With MACE-MPA-0 (machine-learned potential), we obtain for Fe8Co4Si3Ge (P-43m) a volume per atom of 11.3 Å3/atom.